Calculated properties

Rh, interstitial B (B_i) diffusion, path: the lowest for long-range travel / r2SCAN meta-GGA (remark: the same calculation in PBEsol missed its lab check) / migration volume (positive if pressure raises the barrier) 3.2 Å³ / slope of the migration barrier with tensile biaxial strain in the (111) plane (minimum over orientations) -184 meV/% / slope of the migration barrier with tensile biaxial strain in the (111) plane (maximum over orientations) -47 meV/% / slope of the migration barrier with tensile strain under uniaxial stress along [100] -22 meV/%
isolated slab with 4 metal-atom layers built from bulk P42/nmc ZrO2 in the (110) orientation, each surface loses 2 O per 26 Å² cell and gains 2 F per O lost, hkl referred to a 3.6 × 3.6 × 5.2 Å cell / LDA on r2SCAN+rVV10 geometries (remark: not checked against measurements) / energy of the crystal that it was cut from relative to the bulk monoclinic (P21/c) phase 54.7 meV per cation
gaseous Sn(OAc), name: (acetato)tin / binary-encounter-Bethe (BEB) theory on Hartree-Fock orbitals with an ωB97M-V threshold (remark: not checked against measurements) / total electron-impact ionization cross section at 8 eV 0.433 Å² / total electron-impact ionization cross section at 10 eV 1.03 Å² / total electron-impact ionization cross section at 12 eV 1.63 Å² / total electron-impact ionization cross section at 15 eV 2.63 Å² / total electron-impact ionization cross section at 20 eV 4.68 Å² / total electron-impact ionization cross section at 30 eV 7.80 Å²
a-HfO2 surface at a coverage of 6.7 OH/nm², band of the O-H stretch of OH bonded to two Hf (the 2nd highest in wavenumber of 3 such; 2 modes per cell), in-plane cell area of 1.2 nm² / DFT (PBEsol) (remark: not checked against measurements; one small patch, and a learned potential made the glass; rough, from few k-points) / infrared intensity (per cell, summed over both in-plane directions) 54 km/mol
α-quartz SiO2, V_Si defect, charge -3, spin 1/2, about C1 symmetry, nucleus: O with 1 Si at 1.61 Å, with the most spin / DD-PBE0 on HSE06 geometries (remark: HSE06, which gave the structure, may spread the hole too far) / isotropic ¹⁷O hyperfine coupling a -83.7 MHz / axial ¹⁷O hyperfine coupling b (A∥ = a + 2b) -118 MHz / quadrupole coupling eQVzz/h of ¹⁷O -13.0 MHz / net spin on the atom (in its Voronoi cell) 0.782 electrons
the gas-phase dissociative electron attachment e⁻ + TaF3Cl2 → TaF2Cl2 + F⁻ / CCSD(T)//ωB97X-D3(BJ) (remark: not checked against measurements) / thermochemical threshold energy at 0 K 2.39 eV
gas-phase ion-pair formation e⁻ + InBr3(SMe2) → InBr2(SMe2)⁺ + Br⁻ + e⁻ / B2GP-PLYP-D3(BJ)//ωB97X-D3(BJ) (remark: not checked against measurements) / thermochemical threshold energy at 0 K 6.83 eV
β-Si3N4, Ti_i defect, charge 0, spin 1, about Ci symmetry, nucleus: Si with 4 N at 1.73 to 1.74 Å, 3.47 Å from the atom with the most spin, mean of 2 alike, the lower in isotropic coupling's size of 2 such / DD-PBE0 on HSE06 geometries (remark: this charge is never the stable one; the isotropic part lacks core polarization) / isotropic ²⁹Si hyperfine coupling a -2.30 MHz / axial ²⁹Si hyperfine coupling b (A∥ = a + 2b) 0.53 MHz
amorphous WO3 with an OH density of 4.1 nm⁻², as a model of native W oxide, MoF6 adsorbed, A = 1.46 nm² per cell / r2SCAN+rVV10 (remark: one patch of a glass that a learned potential made) / change in the cell's dipole moment on adsorption (positive if its positive end points outward) 0.09 e Å / zero-point correction to the adsorption energy 0.02 eV / harmonic entropy of adsorption (250 °C, 1 bar) -139 J/(mol K)
the gas-phase reaction TeH(NiPr2) → Te + HNiPr2 / transition-state theory on PBE0-D3(BJ) (remark: not checked against measurements; the products need a change of spin) / log10 of the high-pressure rate constant in s⁻¹ (200 °C) -1.3 / log10 of the high-pressure rate constant in s⁻¹ (300 °C) 1.2 / log10 of the high-pressure rate constant in s⁻¹ (400 °C) 3.0
Cl segregated at the Σ3 (111)[1-10] symmetric tilt grain boundary in fcc Ir, substitutional at an Ir site 2.0 Å from the GB plane, one solute per 0.77 nm² / r2SCAN meta-GGA (remark: this method missed its lab check) / segregation energy from a substitutional site in bulk Ir (negative if bound) -0.11 eV
Al impurity at the bcc-Mo Σ13(431)[-111] STGB, Γ = 1/1.01 atoms/nm² / r2SCAN meta-GGA (remark: this method missed its lab check) / segregation energy from a substitutional site in bulk Mo (negative if bound) (most stable site) -0.15 eV
gas-phase dissociative ionization e⁻ + AlMe2(NMe2) → AlMe(NMe2) + CH3⁺ + 2 e⁻ / CCSD(T)//ωB97X-D3(BJ) (remark: not checked against measurements) / thermochemical threshold energy at 0 K 13.37 eV
bare Cu(111), reaction MoCp2H2 → MoH(C5H5)2* + H* (MoCp2H2 = bis(cyclopentadienyl)dihydridomolybdenum), 0.88 nm² cell / RPBE//r2SCAN+rVV10 (remark: r2SCAN+rVV10 missed its lab check on barriers) / activation barrier (from the adsorbed state) 0.74 eV / transition-state energy (relative to the separated reactants) 1.12 eV
the reaction MoCl5* + H* → MoCl4* + HCl* on Si-terminated tetragonal MoSi2(112) precovered with 7.3 H per nm², 1.24 nm² cell / rev-vdW-DF2 (remark: this method missed its lab check on clean surfaces' barriers; the layer rearranges into a higher form than its reference, and a lower one may exist; it may split as it lands; the surface itself rearranges; the barrier may be too low, as DFT didn't follow the whole path; DFT didn't follow the whole path) / activation barrier from the separately adsorbed reactants 1.91 eV
oxygen vacancy in amorphous In–Ga–O (In:Ga = 1:5), simulation cell of 180 atoms, sample ID 1 / r2SCAN + transition-state theory (remark: a learned potential made the glass; not checked against measurements) / log10 of the defect's diffusivity in cm²/s (charge +2, at 100 °C) -22.7 / log10 of the defect's diffusivity in cm²/s (charge +2, at 200 °C) -18.2 / log10 of the defect's diffusivity in cm²/s (charge +2, at 300 °C) -15.3 / log10 of the defect's diffusivity in cm²/s (charge +2, at 400 °C) -13.3
gaseous PCl, name: phosphorus monochloride / ωB97M-V//ωB97X-D3(BJ) / P 3p share of the extra electron's orbital in the relaxed anion 91 % / Cl 3p share of the extra electron's orbital in the relaxed anion 7 % / root-mean-square radius of the extra electron's orbital in the relaxed anion 1.7 Å
t-phase HfO2 (P42/nmc) with 3.12% Mg (cation-site basis) and 1.56% compensating O vacancies (O-site basis), fully relaxed Hf31MgO63 supercell, one special quasi-random structure / r2SCAN+rVV10 / mean Bader charge of Mg 1.77 e / mean Bader charge of Hf 2.74 e / mean Bader charge of O -1.37 e
second transition state in the aqueous cleavage of the Si-O bond of Si(OH)-O at a corner of the cube Si8O12, whose other corners bear H (a cluster model of SiO2) by water, 3 further explicit waters, in pure water, associative path; at this point: Si-O breaks and 4 H transfers / ωB97M-V/SMD//B3LYP-D4 / Si-O Wiberg bond order (bond to the leaving group) 0.35 / intrinsic atomic orbital charge on the central Si 1.88 e / intrinsic atomic orbital charge on the leaving O -0.95 e
non-crystalline In-Ga oxide of metal composition In:Ga = 1:1, O atom (bonded to 2 In and 2 Ga; 3.08 Å from the defect) at an O vacancy (charge +2; the missing O was bonded to 2 In and 1 Ga; nearest metals Ga at 2.5 Å, In at 2.5 Å, In at 2.6 Å, Ga at 2.7 Å and In at 3.4 Å) / r2SCAN meta-GGA (remark: not checked against measurements; a learned potential made the glass; without the cell's charged background, about 0.2 eV higher per unit of positive charge; with the core hole its sign may differ) / initial-state O 1s binding-energy shift (relative to its element's mean in the defect-free film) 0.90 eV / initial-state O 1s binding-energy shift (relative to the same atom without the defect) 0.10 eV
pseudomorphic Ta on Rh(111) / r2SCAN+rVV10 / lower principal misfit strain (positive if stretched) (against its own bcc (110)) -18.7 % / higher principal misfit strain (positive if stretched) (against its own bcc (110)) -0.4 % / biaxial misfit strain (positive if stretched) (against fcc (111) at the same volume per atom) -8.7 %
a-InGaZnO4 (low density, 5.53 g/cc), In atom (bonded to 4 O and 1 H; to 5 O without the defect; 2.45 Å from the defect) at an O vacancy holding two H (charge 0; as two H on metals; the missing O was bonded to 4 In; nearest metals In at 2.1 Å, In at 2.3 Å, In at 2.3 Å, In at 2.5 Å and Zn at 3.5 Å) / LAK on r2SCAN geometries (remark: such values missed their lab check, which had only other elements; a learned potential made the glass; the structure isn't a minimum in HSE06; the sign means little, as η is near 1) / quadrupole coupling C_Q of ¹¹⁵In -210 MHz
aqueous conversion of C5H9NO4 (singlet, protonated at amine N and carboxyl O) to C5H9NO4 (singlet, closed by a hydrogen bond from an acidic OH to another of its oxygens, protonated at amine N and carboxyl O), ligand, in any protonation state: L-glutamate / ωB97M-V/SMD//B3LYP-D4 with 12 explicit outer waters and a learned potential's vibrations (remark: not checked against measurements; unsure by about 10 kJ/mol) / standard Gibbs energy change at 25 °C 15.0 kJ/mol
single Ir adatom on 4H-SiC(0001), with one H on each top Si atom, not restricted to non-reactive adsorption / r2SCAN+rVV10 (remark: this method missed its lab check; it reacts with the surface, and a lower structure may well be missing) / binding energy against the free atom (positive if bound) 4.74 eV